Computed values

compound	space group	case	functional	heat of solution of Cu [eV]	heat of solution of Cu at saturation [eV]	change of volume by one atom of Cu [Å³]	excess of the heat at saturation over that from the element [eV]
Nb4WSi3	I4/mcm	dilute Cu solute	DFT (r2SCAN)	0.79	0.96	0.1	0.16
rhombohedral C2 Mg1 N2 Ti1 Zr2	R-3m	dilute Cu solute	DFT (r2SCAN)	2.43	2.57	9.5	0.14
orthorhombic Nb2C (diniobium carbide)	Pnnm	dilute Cu solute	DFT (r2SCAN)	2.63	2.63	-3.4	0.00
monoclinic N4 Sc1 Ti4	C2/c	dilute Cu solute	DFT (r2SCAN)	3.08	3.16	9.7	0.07